1. otherwise H-saturated Si(001)(2×1), reaction Si3H8(g) → SiH(SiH3)2* + H* (dissociative adsorption; SiH(SiH3)2 goes to the Ge atom and H to the Si atom) at the two atoms of one dimer (bare Si and bare Ge), surface cell area 2.36 nm²: r2SCAN+rVV10 length of the new Si-Ge bond in the product 2.39 Å, length of the new H-Si bond in the product 1.49 Å
2. clean amorphous InGaZnO4, S atom (in SH; bonded to H, and to 2 Zn of the surface) of reacted H2S (split into SH (on Zn) and H (on O)), surface coverage 0.86 nm⁻²: r2SCAN on r2SCAN+rVV10 geometries (remark: one small patch, and a learned potential made the glass; other products may be lower) Bader charge of S (ground state) -0.38 e, Bader charge of S (with the core hole, counting its charge) -0.28 e, adsorbate's gain of Bader electrons with the core hole (which overstates the charge transfer) 0.39
3. aluminum substituting for indium near the interface of amorphous HfO2 on amorphous In2O3, 3.0 angstroms inside the In2O3 (amorphous) from interface 1: DFT-HSE06 (remark: one site in one model; one charge is only metastable; the glass itself may hold the carrier; this method missed its lab check) transition level above valence band of amorphous In2O3 (+2/+1) 2.20 eV
4. the gas-phase reaction In(iPr-amd)3 + H2O → In(OH)(iPr-amd)2 + HiPr-amd, iPr-amd: N,N'-diisopropylacetamidinato: ωB97M-V//PBE0-D3(BJ) (remark: not checked against measurements; the saddle lies below the separated products; the barrier from the reactants' complex may be much higher) activation enthalpy at 298 K (one step, from separated reactants) 3.8 kJ/mol, Gibbs energy of activation at 298 K and 1 bar (one step, from separated reactants) 56 kJ/mol, Gibbs energy of activation at 500 K and 1 bar (one step, from separated reactants) 91 kJ/mol, Gibbs energy of activation at 700 K and 1 bar (one step, from separated reactants) 124 kJ/mol
5. the aqueous cleavage of the Ge-Ge bond of Ge(GeH3)(OH)2-GeH3 (a cluster model of germanium) by F⁻ with NH4⁺, 3 further explicit waters, etchant at 1 mol/L, its parts already together, an alternative to the lowest path found, direct path with no adduct: r2SCAN-D4/SMD//B3LYP-D4 (remark: this method missed its lab check; ωB97M-V's barriers for Ge and SiGe are far above those from measured etch rates) Gibbs energy barrier at 25 °C (largest rise from the reactants or any minimum reached first) 109.7 kJ/mol
6. Bi-doped 3C-SiC (F-43m) with 3.7% of the C sites substituted (1.8×10²¹ cm⁻³), host at its undoped r2SCAN lattice constants, with an ordered array of neutral impurities: DFT-r2SCAN (remark: not checked against measurements) mean linear lattice strain if the cell were freed 1.515 %, linear lattice strain per dopant density 8.46 Å³, computed change in the band gap from the dopants' lattice strain alone 0.029 eV
7. the aqueous cleavage of the Si-N bond of Si(OSiH3)2(NH2)-NHSiH3 (a cluster model of silicon oxynitride) by H3PO4, 3 further explicit waters, etchant at 1 mol/L, associative path: r2SCAN-D4/SMD//B3LYP-D4 (remark: this method missed its lab check) Gibbs energy of the product complex relative to the separated reactants (25 °C) -37.4 kJ/mol
8. Al self-diffusion along the coincidence interface of Al(111) with N-terminated TiN(111), 13:12 coincidence cell, rotation angle 16.1°, TiN strained by -1.7% and -1.7%: DFT-r2SCAN (remark: this method missed its lab check; an idealized interface; may depend on the cell's width; the clean interface may be only metastable) migration barrier of the Al self-interstitial (along [-101]) 0.15 eV, migration barrier of the Al self-interstitial (along [1-21]) 0.15 eV
9. polar dissociation of an isolated SeOCl molecule to SeO⁺ and Cl⁻ by electron impact: ωB97M-V//ωB97X-D3(BJ) (remark: not checked against measurements) thermochemical threshold energy at 0 K 8.69 eV
10. V_O defect in amorphous In-Ga-Zn oxide, In/Ga/Zn = 4/1/1, N = 174 atoms, sample 4, EF − E_CBM = 0, with respect to ½O2: HSE06 (relaxed in HSE06) (remark: a learned potential made the glass; not checked against measurements; corrected for the glass's own relaxation) formation energy at the most stable site (charge +2) 1.01 eV
11. chlorinated rutile TiO2(110) (2.6 terminal Cl/nm², 2.6 bridging Cl/nm²), etch step *TiCl2 + *O + HF(g) + H2O(g) → *TiCl2-F + *O-H + H2O(g) (HF splitting its H-F bond over TiCl2 and O, with H2O as the proton's relay), reactant geometry around one Ti of the site: r(Ti-O) = 1.83, 1.84, 1.96, 2.01 Å, r(Ti-Cl) = 2.47, 2.50 Å, in-plane cell area 1.15 nm²: ωB97M-V//r2SCAN+rVV10 (remark: not checked against measurements; a barrierless path may exist; a higher saddle may lie on the way; includes the strain of a crowded layer; other bonds change too; sensitive to the slab's thickness; the barrier may be largely the molecule's release from another site; the saddle covers only a later part of the step) overall barrier (largest rise from any state to a later one, desorption included) 1.64 eV
12. Al1 N1, As_N center, charge +1, spin 1/2, about C3v symmetry, nucleus: Al with 4 N at 1.86 to 1.93 Å, 4.77 Å from the atom with the most spin, mean of 3 alike: PBEsol on HSE06 geometries (remark: the isotropic part lacks core polarization) isotropic ²⁷Al hyperfine coupling a 6.22 MHz, axial ²⁷Al hyperfine coupling b (A∥ = a + 2b) 1.67 MHz
13. diamond cubic Si (Fd-3m), In on Si's site, net spin 1 μB at charge 0 and 0 μB at charge -1: DD-r2SCAN (remark: depends on the cell's size; from an extrapolated curve; such barriers missed their lab check, and real ones can be far lower) classical capture barrier from the configuration-coordinate curves (hole capture at charge -1) 0.22 eV
14. vacancy-compensated Ba-doped Pca2₁ Hf0.25Zr0.75O2, Ba on 6.25% of cation sites and vacancies on 3.12% of O sites, 0 GPa, Zr23Hf7Ba2O62 quasirandom supercell, single configuration, single domain, 1-axis on the long axis, 3-axis on the polarization vector as defined from cubic fluorite: DFT-HSE06 (remark: not checked against measurements) elastic constant C11 313 GPa, elastic constant C22 325 GPa, elastic constant C33 342 GPa, elastic constant C23 103 GPa, elastic constant C13 88 GPa, elastic constant C12 109 GPa
15. pyridine adsorbed on bare monoclinic HfO2(-111), associative (non-dissociative) adsorption at 0.76 nm⁻²: r2SCAN+rVV10 shortest bond from adsorbate N to surface Hf 2.37 Å
16. Mo(110)/amorphous Al2O3/Mo(110) stack, Mo atom (bonded to 2 O at 2.11 to 2.19 Å and 7 Mo at 2.68 to 3.18 Å; in the electrode's outer plane) in a stack: DFT-r2SCAN (remark: one small model of the interface; the stack has a lower, rebuilt form) Bader charge of Mo (ground state) 0.47 e
17. N1 Ta1 (No. 187), aluminum atoms randomly occupying tantalum lattice sites, 5.9 defects per 100 lattice sites, i.e. 12% of the Ta sublattice: DFT-PBEsol density of states at the Fermi level 0.27 states/(eV atom)
18. ferroelectric orthorhombic ZrO2, Ag_i center: r2SCAN with HSE06 band edges (remark: a further charge may be stable; a lower state may be missing; the carriers may be the host's own) highest stable charge 3 e, lowest stable charge -1 e
19. amorphous Ga-Zn-O with Ga:Zn = 1:5, Zn atom (bonded to 4 O; 2.51 Å from the defect) (the higher in coupling of 2 such) at interstitial H (charge -1; as a hydroxyl; nearest metals Zn at 2.5 Å, Zn at 2.5 Å, Zn at 2.6 Å, Zn at 2.6 Å and Zn at 3.1 Å): HSE06 on r2SCAN geometries (remark: such values missed their lab check; a learned potential made the glass; metals trap two of the electrons, and in HSE06 such forms are almost never as stable as charge +1; includes a lasting rearrangement of the glass; the sign means little, as η is near 1) quadrupole coupling C_Q of ⁶⁷Zn 26.6 MHz
20. Zn-doped antipolar orthorhombic Pbca HfO2 with 9.38% Zn on the cation sites and 4.69% charge-compensating O vacancies on the O sites, zero pressure, one Hf29Zn3O61 SQS: DFT-PBEsol (remark: not checked against measurements) energy relative to the polar Pca21 phase -10.1 meV per formula unit
21. (0001)-oriented LaF3 surface, reaction La* + F* + HBr(g) → LaBr* + HF(g) at a top La atom (originally bonded to 9 F), surface unit cell of 1.33 nm²: HSE06-D3(BJ)//r2SCAN+rVV10 (remark: not checked against measurements) reaction energy of the ligand's uptake -0.42 eV
22. MoBr4 + HI → MoBr3I + HBr (gas-phase protonolysis): PBE0-D3(BJ)//ωB97X-D3(BJ) (remark: the same calculation in ωB97M-V missed its lab check on activation energies) activation enthalpy at 298 K (from separated reactants, triplet path) 42.2 kJ/mol
23. rutile TiO2 with 2 Al for Ti and 1 O vacancy in 16 formula units, lowest arrangement found, (110) film clamped to the lattice of MoO2, space group C2: r2SCAN+rVV10 (remark: not checked against measurements; the rutile cell can't hold a distortion that may lower it; for one orientation of the dopants) computed band gap 2.46 eV
24. a-Al2O3 with an OH site density of 7.2 sites/nm², benzotriazole adsorbed, 1.11 nm² surface unit cell: transition-state theory on optB88-vdW//r2SCAN+rVV10 (remark: not checked against measurements; includes a surface proton's move; one patch of a glass that a learned potential made; the slab has a lower form) Arrhenius activation energy of molecular desorption (250 °C) 1.42 eV, log10 of the rate constant of molecular desorption in s⁻¹ (150 °C) 1.4, log10 of the rate constant of molecular desorption in s⁻¹ (250 °C) 4.7, log10 of the rate constant of molecular desorption in s⁻¹ (350 °C) 6.9, log10 of the rate constant of molecular desorption in s⁻¹ (450 °C) 8.4
25. perovskite SrZrO3, (111) film at 0% biaxial strain, space group Pnma: DFT-PBEsol (remark: not checked against measurements) lowest zone-center optical phonon (20-atom cell, no LO-TO splitting) 94 cm-1, highest zone-center optical phonon (20-atom cell, no LO-TO splitting) 775 cm-1
26. reaction Ru(C2H5)Cp(CO)2(g) + 8 O2(g) → Ru(s) + 9 CO2(g) + 5 H2(g): r2SCAN+rVV10//rev-vdW-DF2 (remark: this method missed its lab check, putting depositions too far uphill) electronic reaction energy -31.36 eV, reaction free energy with each gas at 1 bar (200 °C) -34.54 eV, reaction free energy with each gas at 1 bar (300 °C) -35.07 eV, reaction free energy with each gas at 1 bar (400 °C) -35.60 eV
27. the reaction NH3* → NH2* + H* on Ir(111) precovered with 1.9 acac per nm², 1.61 nm² cell, acac: acetylacetonate: RPBE//rev-vdW-DF2 (remark: not checked against measurements) reaction energy (each species adsorbed separately) 0.40 eV
28. hydrogenated amorphous silicon nitride (SiN:H) with 20% H (modelled as Si44N62H26), reaction Si-N + CH3OH → Si-OCH3 + H-N of one molecule with one Si-N bond, at one 1.79 Å bond picked for a low transition state and for a low product, with the attacked Si bonded to 1 H and 3 N, and the leaving N to 1 H and 2 Si at angles of 109° and 136° to the bond: r2SCAN+rVV10 (remark: this method missed its lab check on reaction energies; the glass is a bond-switching model; the molecule falls apart with next to no barrier; includes a lasting rearrangement of the glass) free energy of reaction (each gas at 1 bar, 25 °C) -0.66 eV, free energy of reaction (each gas at 1 bar, 400 °C) 0.03 eV, free energy of reaction (each gas at 1 bar, 900 °C) 0.91 eV
29. cleavage of bromine from surface-bound SiBrI3, with SiI3 and Br both staying adsorbed, on tetragonal WSi2(112) terminated by silicon: rev-vdW-DF2 (remark: not checked against measurements; an adsorbate has partly split) reaction energy (each species adsorbed separately) -0.34 eV
30. the gas-phase ion-pair formation e⁻ + Co(CO)2(NO)(CNMe) → Co(CO)2(CNMe)⁺ + NO⁻ + e⁻, CNMe: methyl isocyanide: PBE0-D3(BJ)//ωB97X-D3(BJ) (remark: not checked against measurements) thermochemical threshold energy at 0 K 7.81 eV
31. two-Si-backed N dangling-bond trap near the Si3N4-on-Si(001) interface, 0.1 Å into the amorphous Si3N4 from interface 1, total charge 0, reaction: N-H → bare N + H in a nearby bond: DFT-r2SCAN (remark: one path at one site in one model; only H's modes are counted; not checked against measurements) zero-point correction to the forward barrier (with hydrogen) -0.167 eV, zero-point correction to the forward barrier (with deuterium) -0.118 eV, zero-point correction to the reverse barrier (with hydrogen) -0.068 eV, zero-point correction to the reverse barrier (with deuterium) -0.048 eV, zero-point correction to the reaction energy (with hydrogen) -0.100 eV, zero-point correction to the reaction energy (with deuterium) -0.070 eV
32. gas-phase DI channel e⁻ + SeO2Cl → 2e⁻ + SeO2⁺ + Cl: PBE0-D3(BJ)//ωB97X-D3(BJ) (remark: not checked against measurements) thermochemical threshold energy at 0 K 12.38 eV